Calculated properties

We ran DFT (r2SCAN) on NaLiMgSi [F-43m, No. 216] and found that its formation energy from the elements is -0.1 eV atom⁻¹.
We ran DFT (r2SCAN) on MnFeB [P-1, No. 2] and found that its formation energy from the elements is -0.2 eV atom⁻¹.
We ran r2SCAN+rVV10 on In2ZrBr6 [P21/c, No. 14] and found that its formation energy from the elements is -1.2 eV atom⁻¹.
When Cs5Br4Cl [I4/mmm] is calculated with r2SCAN+rVV10, the formation energy from the elements is -2.1 eV atom⁻¹.
When NaLa2CoO6 [P21/c, No. 14] is calculated with r2SCAN+U, the formation energy from the elements is -2.5 eV atom⁻¹.
We ran DFT (r2SCAN) on PtBiAs [P213, No. 198] and found that its formation energy from the elements is -0.4 eV atom⁻¹.
When Sr5La6Nb4O24 [C2/c, No. 15] is calculated with DFT (r2SCAN), the formation energy from the elements is -3.4 eV atom⁻¹.
When C3H5KN4O3S [P21/c, No. 14] is calculated with r2SCAN+rVV10, the formation energy from the elements is -0.5 eV atom⁻¹.
When HfTi2Ni3PdAs4 [Pm, No. 6] is calculated with DFT (r2SCAN), the formation energy from the elements is -0.8 eV atom⁻¹.
When MoNi2Si2 [P4/mbm, No. 127] is calculated with DFT (r2SCAN), the formation energy from the elements is -0.4 eV atom⁻¹.
We ran DFT (r2SCAN) on alpha-zirconium monosilicide and found that its formation energy from the elements is -1.0 eV atom⁻¹. In the lab, it shows a formation enthalpy of -37 kcal/mol (FeB type, 298 K).
When KHgPS4 [P21/m, No. 11] is calculated with r2SCAN+rVV10, the formation energy from the elements is -0.6 eV atom⁻¹.
We ran DFT (r2SCAN) on YPdAl4Ge2 [R-3m, No. 166] and found that its formation energy from the elements is -0.6 eV atom⁻¹.
When Y4PtIn3 [P4/mmm, No. 123] is calculated with DFT (r2SCAN), the formation energy from the elements is -0.8 eV atom⁻¹.
We ran DFT (r2SCAN) on Ta3CrAl2C [Fd-3m, No. 227] and found that its formation energy from the elements is -0.5 eV atom⁻¹.
We ran DFT (r2SCAN) on PdNb4Se8 [P63/mmc] and found that its formation energy from the elements is -0.9 eV atom⁻¹.
We ran DFT (r2SCAN) on LiGe3P3 [Pmc21, No. 26] and found that its formation energy from the elements is -0.2 eV atom⁻¹.
When Li3Pb2PaSe6 [C2/m, No. 12] is calculated with r2SCAN+rVV10, the formation energy from the elements is -1.2 eV atom⁻¹.
We ran DFT (r2SCAN) on Ti2V2Mn [I4/mmm] and found that its formation energy from the elements is 0.0 eV atom⁻¹.
We ran DFT (r2SCAN) on RhRu2O6 [P321, No. 150] and found that its formation energy from the elements is -1.1 eV atom⁻¹.
We ran DFT (r2SCAN) on MnTeSe [F-43m, No. 216] and found that its formation energy from the elements is -0.5 eV atom⁻¹.
When K2TlLaI6 [R3] is calculated with r2SCAN+rVV10, the formation energy from the elements is -1.5 eV atom⁻¹.
When Zr6AlS2 [Pnnm, No. 58] is calculated with DFT (r2SCAN), the formation energy from the elements is -1.0 eV atom⁻¹.
We ran r2SCAN+U on Li2Co(PO4)F [Pnma, No. 62] and found that its formation energy from the elements is -2.5 eV atom⁻¹.